Computed values

| compound | symmetry | theory | result |
|---|---|---|---|
| orthorhombic Zr₂SeS₃ | Pmn2₁ | r²SCAN+rVV10 | hole DOS effective mass 1.5 m_e; Nv at room temperature 4.4e+19 per cm³; splitting of the top two valence bands 0.00 eV |
| Sb2OSe2 | C2/m | r²SCAN+rVV10 | hole DOS effective mass 3.9 m_e; Nv at room temperature 2e+20 per cm³; splitting of the top two valence bands 0.06 eV |
| triclinic C₂H₈Li₂N₁₀O₃ | P1̄ | r²SCAN+rVV10 | hole DOS effective mass 15 m_e; Nv at room temperature 1.5e+21 per cm³; splitting of the top two valence bands 0.07 eV |
| Mn2VO9 | P21 | r²SCAN+U+rVV10 | hole DOS effective mass 9.7 m_e; Nv at room temperature 7.6e+20 per cm³; energy separation to the next valence band of the same spin 0.00 eV |
| monoclinic Cu(O₂)F₃ | P2/m | r²SCAN+rVV10 | hole DOS effective mass 22 m_e; Nv at room temperature 2.5e+21 per cm³; energy separation to the next valence band of the same spin 0.00 eV |
| monoclinic BiInCl₆ (bismuth indium chloride) | C2 | r²SCAN+rVV10 | hole DOS effective mass 6.2 m_e; Nv at room temperature 3.8e+20 per cm³; splitting of the top two valence bands 0.52 eV |
| monoclinic LaUSe₄ (lanthanum uranium selenide) | C2/m | r²SCAN+rVV10 | hole DOS effective mass 5.2 m_e; Nv at room temperature 3e+20 per cm³; energy separation to the next valence band of the same spin 0.02 eV |
| monoclinic MgGeF₄ | C2 | r²SCAN+rVV10 | hole DOS effective mass 4.4 m_e; Nv at room temperature 2.3e+20 per cm³; splitting of the top two valence bands 0.69 eV |
| monoclinic Ag₃CuCl₈ (silver copper chloride) | C2/m | r²SCAN+rVV10 | hole DOS effective mass 6.0 m_e; Nv at room temperature 3.6e+20 per cm³; energy separation to the next valence band of the same spin 0.03 eV |
| orthorhombic GdO(NO₃) | Aem2 | r²SCAN+rVV10 | hole DOS effective mass 3.5 m_e; Nv at room temperature 1.6e+20 per cm³; energy separation to the next valence band of the same spin 0.09 eV |
| monoclinic TiGe₂F₈ | C2/m | r²SCAN+U+rVV10 | hole DOS effective mass 2.8 m_e; Nv at room temperature 1.2e+20 per cm³; splitting of the top two valence bands 0.55 eV |
| monoclinic RbTaOBr₂Cl₂ | C2 | r²SCAN+rVV10 | hole DOS effective mass 2.1 m_e; Nv at room temperature 7.8e+19 per cm³; splitting of the top two valence bands 0.16 eV |
| orthorhombic PdO₂ (palladium oxide) | Cmce | r²SCAN+rVV10 | hole DOS effective mass 10 m_e; Nv at room temperature 8.1e+20 per cm³; splitting of the top two valence bands 0.00 eV |
| orthorhombic FeOF | Pmmn | r²SCAN+U+rVV10 | hole DOS effective mass 6.0 m_e; Nv at room temperature 3.7e+20 per cm³; energy separation to the next valence band of the same spin 0.23 eV |
| triclinic GaBrF | P1̄ | r²SCAN+rVV10 | hole DOS effective mass 6.3 m_e; Nv at room temperature 4e+20 per cm³; splitting of the top two valence bands 0.43 eV |
| orthorhombic LiCoBr₃ (lithium cobalt bromide) | Ama2 | r²SCAN+U+rVV10 | hole DOS effective mass 3.9 m_e; Nv at room temperature 2e+20 per cm³; energy separation to the next valence band of the same spin 0.01 eV |
| monoclinic USn₂Cl₈ (uranium tin chloride) | C2/m | r²SCAN+rVV10 | hole DOS effective mass 12 m_e; Nv at room temperature 9.8e+20 per cm³; energy separation to the next valence band of the same spin 0.08 eV |
| Ti3Sn5S12 | Pm | r²SCAN+rVV10 | hole DOS effective mass 1.2 m_e; Nv at room temperature 3.3e+19 per cm³; splitting of the top two valence bands 0.25 eV |
| monoclinic Pb₂RuCl₈ (lead ruthenium chloride) | C2/m | r²SCAN+rVV10 | hole DOS effective mass 3.8 m_e; Nv at room temperature 1.8e+20 per cm³; energy separation to the next valence band of the same spin 0.35 eV |
| LaNI | C2/m | r²SCAN+rVV10 | hole DOS effective mass 5.0 m_e; Nv at room temperature 2.8e+20 per cm³; splitting of the top two valence bands 1.34 eV |
| monoclinic ZrTiS₄ (zirconium titanium sulfide) | P2/m | r²SCAN+rVV10 | hole DOS effective mass 2.6 m_e; Nv at room temperature 1.1e+20 per cm³; splitting of the top two valence bands 0.01 eV |
| orthorhombic SiSe₂ | Cmc2₁ | r²SCAN+rVV10 | hole DOS effective mass 2.4 m_e; Nv at room temperature 9.1e+19 per cm³; splitting of the top two valence bands 0.29 eV |
| C4H5LiO2 | C2/c | r²SCAN+rVV10 | hole DOS effective mass 2.7 m_e; Nv at room temperature 1.1e+20 per cm³; splitting of the top two valence bands 0.18 eV |
| monoclinic C₆H₅Ag₂ClO₅S | P2₁/c | r²SCAN+rVV10 | hole DOS effective mass 4.1 m_e; Nv at room temperature 2.1e+20 per cm³; splitting of the top two valence bands 0.04 eV |